Computed values

When adsorbed O2 on bare Ir(111) (not dissociated, surface concentration 0.98E14 cm-2) is calculated with rev-vdW-DF2, the shortest bond from adsorbate O to surface Ir is 1.98 Å.